Calculated properties

- hafnium monosilicide (HfSi) in Pnma, (100)-oriented surface, outer planes as cut: Hf/Si/Si/Hf at depths of 0.0/0.9/1.5/2.4 Å, axes: 6.9 × 3.8 × 5.2 Å: rev-vdW-DF2 (remark: not checked against measurements) γ_surf 2.65 J m⁻²
- polar o-phase (Pca21) HfO2 (010) film with 6 layers of metal ions and vacuum on both sides, polarization axis c, +1.5% applied biaxial strain, adsorbate-free: PBEsol on r2SCAN+rVV10 geometries (remark: not checked against measurements; it may have no barrier to the lower form; only metastable) γ_surf (mean of both faces, relative to the equally strained crystal) 1.83 J m⁻², energy relative to the unstrained bulk monoclinic (P21/c) phase 594.7 meV per cation, vacuum-level difference ΔE_vac between the two sides (absolute value) 0.00 eV
- polar o-phase (Pca21) Hf0.5Zr0.5O2 (101) film with 8 layers of metal ions and vacuum on both sides, P_s along c, interleaved Hf and Zr atomic layers, each surface carrying 3 H2O and the positive one donating 1 H⁺ to the negative one, counts per 37 Å² cell: one-shot HSE06 on r2SCAN+rVV10 orbitals and geometries (remark: not checked against measurements) γ_surf (mean of both faces, relative to the crystal and free H2O at 0 K) -0.04 J m⁻², relative energy (references: bulk monoclinic P21/c and free H2O, 0 K) 53.7 meV per cation, energy of the parent bulk crystal relative to the bulk monoclinic (P21/c) phase 66.1 meV per cation, cumulative H2O adsorption energy per cell on the initially bare film (negative if energetically favoured) -8.482 eV
- molybdenum disilicide (MoSi2), (4 3 -1) face, C11b structure, unreconstructed, vicinal to (110), lowest-energy edge termination in PBEsol at midway chemical potentials, whose least coordinated atom is Si with 5 neighbours, stoichiometric: r2SCAN+rVV10 on rescaled PBEsol geometries (remark: not checked against measurements) γ_surf 2.67 J m⁻²
- polar o-phase (Pca21) ZrO2 (110) film with 8 layers of metal ions and vacuum on both sides, polar c axis, 1 NH substituting for O per face in a 37 Å² surface cell: r2SCAN+rVV10 (remark: not checked against measurements) γ_surf (mean of both faces, relative to the crystal and free NH3 and H2O at 0 K) 2.39 J m⁻², energy with respect to the bulk monoclinic (P21/c) phase and isolated NH3 and H2O molecules at 0 K 727.2 meV per cation, energy of the parent bulk crystal relative to the bulk monoclinic (P21/c) phase 34.8 meV per cation, total-energy change per substitution of NH for O on the bare film, with uptake of NH3 and release of H2O (negative when energetically favoured) 1.167 eV
- nickel monoaluminide (NiAl) in Pm-3m, (301)-oriented surface, Al-terminated (100) vicinal, no reconstruction, 2nd-lowest-energy step termination at mid-range μ in PBEsol, lowest CN = 6 (Al), Al step excess of +0.5 atoms per period over bulk and terrace contributions: RPBE on rescaled PBEsol geometries (remark: not checked against measurements; may include a rearrangement that the flat terrace's cell can't make) γ_surf (chemical potentials midway between the pure elements' limits) 2.09 J m⁻²
- iridium (Ir) in Fm-3m, (331)-oriented surface, unreconstructed (111) vicinal: LDA on rescaled PBEsol geometries (remark: not checked against measurements) γ_surf 3.31 J m⁻²
- niobium trialuminide (NbAl3) in I4/mmm, (213)-oriented surface, outer planes as cut: Al/Nb/Al/Al at depths of 0.0/0.4/0.7/1.1 Å, axes: 3.8 × 3.8 × 8.6 Å: RPBE//rev-vdW-DF2 (remark: not checked against measurements) γ_surf (at mid-range chemical potentials) 1.90 J m⁻²
- isolated slab of 6 cation layers cleaved from bulk rutile SnO2 (P42/mnm) along the (100) plane, 2×1 cell, with 1 × (O replaced by 2 Cl) on each face per 30 Å² cell: LDA on r2SCAN+rVV10 geometries (remark: not checked against measurements) γ_surf (mean of both faces, relative to the crystal and free HCl and H2O at 0 K) 0.70 J m⁻², energy relative to the bulk rutile (P42/mnm) phase and free HCl and H2O at 0 K 221.1 meV per cation, E_sub per substitution of 2 Cl for one O on the pristine slab, using HCl and producing H2O (negative when energetically favoured) -1.589 eV, vacuum-level difference ΔE_vac between the two sides (absolute value) 0.00 eV
- unsupported (112) thin film of I41/amd anatase TiO2 with a thickness of 4 metal-atom layers, zero adsorbate coverage: r2SCAN on r2SCAN+rVV10 geometries (remark: not checked against measurements) γ_surf (mean of both faces) 0.98 J m⁻², vacuum-level difference ΔE_vac between the two sides (absolute value) 0.00 eV
- scandium trialuminide (Al3Sc) in Pm-3m, (110)-oriented surface, outer planes as cut: Al2/AlSc/Al2/AlSc at depths of 0.0/1.4/2.9/4.3 Å: optB88-vdW//rev-vdW-DF2 (remark: not checked against measurements) γ_surf (at mid-range chemical potentials) 1.38 J m⁻²
- CuAl2 in I4/mcm, (211) surface, outer planes as cut: Al/Cu/Cu/Al at depths of 0.0/0.2/1.4/1.6 Å, axes: 6.0 × 6.0 × 4.9 Å: optB88-vdW//rev-vdW-DF2 (remark: not checked against measurements; the surface reconstructs far from this termination) γ_surf (at mid-range chemical potentials) 1.58 J m⁻²
- substrate-free alpha-Al2O3 film (R-3c corundum) with (11-20) orientation and 6 layers of cations, hkl in the 4.8 × 4.8 × 13.0 Å cell setting, 2 HF/36 Å² adsorbed on each face: r2SCAN on r2SCAN+rVV10 geometries (remark: not checked against measurements) γ_surf (mean of both faces, relative to the crystal and free HF at 0 K) -0.07 J m⁻², relative energy (bulk R-3c corundum plus free HF at 0 K taken as zero) -13.2 meV per cation, E_ads per HF on the clean slab (negative if exothermic) -2.620 eV
- isolated slab of 3 cation layers cleaved from bulk rutile GeO2 (P42/mnm) along the (110) plane, zero adsorbate coverage: r2SCAN on r2SCAN+rVV10 geometries (remark: not checked against measurements) γ_surf (mean of both faces) 1.27 J m⁻², formation energy from the bulk rutile polymorph (P42/mnm) 474.1 meV per cation, vacuum-level difference ΔE_vac between the two sides (absolute value) 0.00 eV
- freestanding MgO thin film with (210) surfaces and 16 cation layers derived from the Fm-3m rocksalt structure, 2×1 slab, coverage of 2 HF per 39 Å² on each face: r2SCAN on r2SCAN+rVV10 geometries (remark: not checked against measurements) γ_surf (mean of both faces, relative to the crystal and free HF at 0 K) -0.38 J m⁻², energy relative to the bulk rock salt (Fm-3m) phase and free HF at 0 K -58.1 meV per cation, E_ads per HF on the clean slab (negative if exothermic) -2.747 eV
- rhodium silicide (RhSi) in Pnma, (102)-oriented surface, outer planes as cut: Si/Rh/Si/RhSi at depths of 0.0/0.3/0.4/0.8 Å, axes: 5.6 × 3.1 × 6.4 Å: RPBE//rev-vdW-DF2 (remark: not checked against measurements) γ_surf (at mid-range chemical potentials) 1.79 J m⁻²
- lead (Pb) in Fm-3m, (9 -1 1) face, unreconstructed (100) vicinal: LDA on rescaled PBEsol geometries (remark: not checked against measurements) γ_surf 0.51 J m⁻²
- cobalt monosilicide (CoSi) in P2_13, (201)-oriented surface, outer planes as cut: Si/Co/Co/Co at depths of 0.0/0.2/0.3/0.8 Å: optB88-vdW//rev-vdW-DF2 (remark: not checked against measurements) γ_surf (at mid-range chemical potentials) 2.67 J m⁻²
- (01-11)-oriented Ni2Al3 surface in P-3m1, outer planes as cut: Al/Ni/Al/Al at depths of 0.0/0.5/0.9/1.9 Å, axes: 4.0 × 4.0 × 4.9 Å: RPBE//rev-vdW-DF2 (remark: not checked against measurements) γ_surf (at mid-range chemical potentials) 1.95 J m⁻²
- wurtzite AlN (10-10) slab model (space group P63mc, 6 cation layers, no substrate), pristine surfaces, ε_biaxial = +2%: one-shot HSE06 on r2SCAN+rVV10 orbitals and geometries (remark: not checked against measurements) γ_surf (mean of both faces, relative to the equally strained crystal) 2.06 J m⁻², energy relative to the bulk wurtzite (P63mc) phase without strain 365.5 meV per cation, energy of the equally strained crystal that it was cut from relative to the bulk wurtzite (P63mc) phase without strain 20.9 meV per cation
- platinum dialuminide (PtAl2) in Fm-3m, (331)-oriented surface, outer planes as cut: Al/Pt/Al/Al at depths of 0.0/0.3/0.7/1.4 Å: optB88-vdW//rev-vdW-DF2 (remark: not checked against measurements) γ_surf 1.43 J m⁻²
- 5-cation-layer CeO2(111) slab (fluorite, Fm-3m) in vacuum, zero adsorbate coverage: LDA on r2SCAN+rVV10 geometries (remark: not checked against measurements) γ_surf (mean of both faces) 1.02 J m⁻², energy relative to the bulk cubic (fluorite, Fm-3m) phase 324.5 meV per cation, vacuum-level difference ΔE_vac between the two sides (absolute value) 0.00 eV
- VSi2 in P6222, (11-22) surface, outer planes as cut: VSi2/VSi2/VSi/Si at depths of 0.0/0.3/1.5/1.6 Å: RPBE//rev-vdW-DF2 (remark: not checked against measurements) γ_surf 1.99 J m⁻²
- aluminum (Al) in Fm-3m, (7 -1 1) face, unreconstructed (100) vicinal: DFT (PBEsol) (remark: not checked against measurements) γ_surf 1.14 J m⁻²
- WSi2, (210) surface, C11b structure, unreconstructed, vicinal to (110): RPBE on rescaled PBEsol geometries (remark: not checked against measurements) γ_surf 2.27 J m⁻²
- substrate-free alpha-Ga2O3 film (R-3c corundum) with (0001) orientation and 6 layers of cations, hkl in the 5.0 × 5.0 × 13.4 Å cell setting, 1 H2O/22 Å² adsorbed on each face: r2SCAN+rVV10 (remark: this method missed its lab check) γ_surf (mean of both faces, relative to the crystal and free H2O at 0 K) 0.54 J m⁻², E_ads per H2O on the clean slab (negative if exothermic) -1.295 eV
- nickel monosilicide (NiSi) in Pnma, (101)-oriented surface, outer planes as cut: Si/Si/Ni2/Ni at depths of 0.0/0.6/0.8/2.2 Å, axes: 5.2 × 3.4 × 5.6 Å: RPBE//rev-vdW-DF2 (remark: not checked against measurements) γ_surf 1.62 J m⁻²
- (110)-oriented PdAl surface in P2_13, outer planes as cut: Al/AlPd/Pd/Pd at depths of 0.0/0.7/1.4/1.7 Å: optB88-vdW//rev-vdW-DF2 (remark: not checked against measurements) γ_surf 1.71 J m⁻²